First-principles data

- wurtzite GaN [P63mc], Ag on Ga's site, charge +1, spin 3/2, about C3v symmetry, nucleus: Ga with 4 N at 1.94 to 1.95 Å, 3.23 Å from the atom with the most spin, mean of 3 alike: PBEsol on HSE06 geometries (remark: the isotropic part lacks core polarization) ⁶⁹Ga isotropic hyperfine coupling -16.6 MHz, axial hyperfine coupling constant b of ⁶⁹Ga (with A∥ = a + 2b) 0.94 MHz